Calculated properties

| formula | space group | theory | result | measured |
|---|---|---|---|---|
| BaAg2SnS4 | I222 | HSE06 | calculated minimum direct energy gap 1.94 eV | - |
| Rh2UO6 | P42/mnm | HSE06 | calculated minimum direct energy gap 2.19 eV | - |
| Bi4Fe3ScO12 | C2 | HSE06 | calculated minimum direct energy gap 3.52 eV | - |
| rock-salt CaPo | - | HSE06 | calculated minimum direct energy gap 2.41 eV; calculated band-gap energy (incl. SOC) 1.26 eV; mass density 5.92 g/cc; E_compound − E_competing phases -453 meV atom⁻¹ | density = 6.04 g/cm³ (halite type) |
| CuHg2BSe4 | I-42m | HSE06 | calculated minimum direct energy gap 0.85 eV; calculated band-gap energy (incl. SOC) 0.74 eV | - |
| triclinic CuWO4 | P-1 | r2SCAN | calculated minimum direct energy gap 1.31 eV | - |
| AsPO5 | P212121 | HSE06 | calculated minimum direct energy gap 4.57 eV | - |
| ZnInAsS | R3m | HSE06+D3 | calculated minimum direct energy gap 0.96 eV; mass density 5.07 g/cc; E_compound − E_competing phases 110 meV atom⁻¹ | - |
| Ca3In2O6 | Pbam | HSE06 | calculated minimum direct energy gap 3.38 eV; calculated band-gap energy (incl. SOC) 3.38 eV; mass density 5.05 g/cc; E_compound − E_competing phases 56 meV atom⁻¹ | - |
| CuRhSnS4 | Imma | HSE06 | calculated minimum direct energy gap 1.60 eV | - |
| CaTa4O10 | P1 | HSE06 | calculated minimum direct energy gap 1.12 eV | - |
| Na2Se2 | P63/mmc | HSE06 | calculated minimum direct energy gap 1.42 eV; calculated band-gap energy (incl. SOC) 1.28 eV | - |